DFT results

Task: estimate the PET-OMat-S (machine-learned potential) result for Cd2Si2PAs3 [P1, #1] (P1 atomic arrangement with 58% mixed pairs).
Answer: transverse speed of sound in a polycrystal 2.333 km/s and elastic Debye temperature 267.7 K

Q: What does r²SCAN give for RuNiCu3Al5 [P4mm, #99] (remark: doubtful)?
A: The transverse speed of sound in a polycrystal is 3.698 km/s and the elastic Debye temperature is 523.9 K.

Q: What does PET-OMat-S (machine-learned potential) give for MgAl2Se4 [Ima2, #46] (atomic ordering with C2 symmetry)?
A: The transverse speed of sound in a polycrystal is 2.402 km/s and the elastic Debye temperature is 269.6 K.

Task: estimate the GGA-PBEsol result for LaFe2Si [P6_3/mmc, #194].
Answer: transverse speed of sound in a polycrystal 2.687 km/s and elastic Debye temperature 343.1 K

Task: estimate the MACE-MPA-0 (machine-learned potential) result for BaVMnP2 [F222] (remark: not the ground state).
Answer: transverse speed of sound in a polycrystal 2.704 km/s and elastic Debye temperature 330.0 K

Q: What does GGA-PBEsol give for CrPt2Al [P4/mmm, #123] (using the CrPt2Ga cell parameters)?
A: The transverse speed of sound in a polycrystal is 2.673 km/s and the elastic Debye temperature is 364.5 K.

Task: estimate the r²SCAN result for Ni3Fe [I4/mmm, #139] (using the Ni3Al cell parameters).
Answer: transverse speed of sound in a polycrystal 3.202 km/s and elastic Debye temperature 478.8 K
In the lab, unstrained Ni3Fe (phase not stated) shows a Debye temperature of 400 K (calorimetric, approximate value, specific heat).

Task: estimate the GGA-PBEsol result for Rb2LaInO4 [P2/m, #10] (using the Rb2LaYO4 cell parameters).
Answer: transverse speed of sound in a polycrystal 2.432 km/s and elastic Debye temperature 308.1 K

Task: estimate the GGA-PBEsol result for Cr7Sn [I4/mmm, #139] (remark: doubtful).
Answer: transverse speed of sound in a polycrystal 3.695 km/s and elastic Debye temperature 526.7 K

Task: estimate the GGA-PBEsol result for NdSb2O4Cl [P4/mmm, #123].
Answer: transverse speed of sound in a polycrystal 2.535 km/s and elastic Debye temperature 336.5 K

Q: What does GAM give for radium oxide (RaO) [P6_3mc, #186]?
A: The transverse speed of sound in a polycrystal is 1.226 km/s and the elastic Debye temperature is 132.8 K.

Q: What does GGA-PBEsol give for VCu3 [P6_3/mmc, #194] (using the VPd3 cell parameters)?
A: The transverse speed of sound in a polycrystal is 2.167 km/s and the elastic Debye temperature is 297.5 K.